Q: What does r²SCAN give for Ge2Ni2Th (I4/mmm) (ε_biax = -0.75% in the (001) plane)?
A: The theoretical energy gap is 0.0 eV.

Q: What does DFT-LDA give for zirconium(IV) chloride (ZrCl4) (P2/c)?
A: The theoretical energy gap is 3.4 eV.

Experiment gives GaHO2 (α, orthorhombic, Pnma) an optical gap of 5.27 eV (direct allowed, sol-gel film on quartz annealed at 300 C, UV-VIS absorption).
Q: What does GW (G0W0@PBEsol) give for β-GaHO2 (ε_biax = +2% in the (001) plane)?
A: The theoretical energy gap is 5.0 eV.

Q: What does PBE0 give for ordered AlAs0.25Sb0.75 (R3m) (ε_biax = +2% in the (0001) plane)?
A: The theoretical energy gap is 1.5 eV.

Task: estimate the BLYP result for Ca2HfO6Sn (Amm2).
Answer: theoretical energy gap 2.5 eV

Q: What does r²SCAN give for As2Ga3In3P4 (Cm)?
A: The theoretical energy gap is 0.7 eV.

Q: What does GGA-PBE give for O5TaV (I4mm) (in the TaNbO5 lattice) (remark: doubtful: the gap is so narrow that the bands may be crossed or inverted)?
A: The theoretical energy gap is 0.1 eV.

In the lab, unstrained InMo3Te3 (P63/m) shows a band gap of 0 eV (a metal, no gap).
Q: What does GGA-PBEsol give for InMo3Te3 (P6_3/m) (ε_biax = -0.5% in the (11-20) plane)?
A: The theoretical energy gap is 0.0 eV.